Cr1 N3 Ru1 W1 in P3m1 by DFT-r2SCAN → Ru-site bond length averaged over the 6 nearest neighbours 2.325 Å
Br1 N1 Zn2 in P3m1 by DFT-PBE → mean atomic volume 19.6 Å^3/atom
Cu1 Pt1 in Amm2 by DFT-PBE → N(E) within ~0.2 eV of E_F 0.805 states/eV per atom, average band velocity magnitude at E_F 4.591 10⁵ m/s
Ba3 Cd2 Sb4 in C2/m, +2% [010] uniaxial strain by DFT-PBE → mean strain normal to the load axis -0.701 %
HgMnSSe in R3m, on the lattice of CdMnSSe by DFT-PBEsol → N(E) within ~0.2 eV of E_F 0.472 states/eV per atom, average band velocity magnitude at E_F 5.118 10⁵ m/s, spin polarization near E_F 22.94 %, maximum local spin moment 3.484 μB
O5 Ta1 V1 in P2_1/m, under biaxial strain of +2% in the (100) plane by DFT-PBE → longest V–X distance (X = first-shell neighbor) 2.037 Å, out-of-plane strain ε_⊥ for the (100) orientation -1.345 %
C6 Si5 Ti1 in P3m1 by DFT-PBE → Voigt–Reuss–Hill shear modulus 97.67 GPa, modulus of elasticity (Hill average) 252.2 GPa, stiffness matrix element C11 431.0 GPa, stiffness matrix element C12 103.0 GPa, stiffness matrix element C13 68.71 GPa
wurtzite AlN in P63mc, -0.8% uniaxial strain along [0001] by DFT-r2SCAN → orientationally averaged effective hole mass (harmonic average) 0.693 m0, elastic strain energy 0.771 meV atom⁻¹, uniaxial stress (+ tensile, − compressive) -2.719 GPa
lead zirconate titanate 50/50 (Pb2ZrTiO6) in Pmm2, initial symmetry Pm by DFT-PBE → mean atomic volume 14.3 Å^3/atom
Hf1 Mo1 S4, isolated sheet, +1.5% in-plane biaxial strain by DFT-r2SCAN → ionization potential 6.37 eV
Y2ScInN4 in R3m, -4.5% biaxial strain in the (0001) plane, other dimensions held by DFT-PBEsol (remark: doubtful) → mean clamped-ion dielectric constant 11.20, isotropically averaged refractive index n(λ → ∞) 3.347
rutile (titanium(IV) oxide), under biaxial strain of -0.5% in the (001) plane by DFT-PBEsol → out-of-plane strain ε_⊥ for the (001) orientation 0.335 %
bismuth cobaltate (BiCoO3) in R3c, under biaxial strain of -1% in the (0001) plane by DFT-PBEsol → elastic strain energy 2.498 meV atom⁻¹, mean biaxial stress (tension positive) -3.397 GPa
Mg4HfSnSi2N8 in P1 by DFT-PBE (remark: doubtful: it includes the strain energy of another functional's geometry) → heat of formation -0.93 eV per atom
GeC7 in P-43m by DFT-PBE → heat of formation 0.70 eV per atom
TiZr2Si in R-3m by DFT-PBE (remark: not the ground state) → N(E) within ~0.4 eV of E_F 1.105 states/eV per atom, maximum local spin moment 0.917 μB